crystal	symmetry	functional	result
trigonal RbGaVF6	P312, No. 149	r²SCAN+U	volume 16.7 Å³ per atom
orthorhombic Sr3Au2Zn9	Immm, No. 71	r2SCAN	electrons per atom (filled shells, Au 5d) 9.8; band centre from the Fermi level (filled shells, Au 5d) -4.83 eV; electrons per atom (filled shells, Zn 3d) 10; band centre from the Fermi level (filled shells, Zn 3d) -7.45 eV
orthorhombic UIr	Cmcm, No. 63	r2SCAN	resistivity times mean free path along worst axis 21.7 ×10⁻¹⁶ Ω m²
rhombohedral YMg3Ni8	R3m, No. 160	r2SCAN	states at the Fermi level 1.01 per eV per atom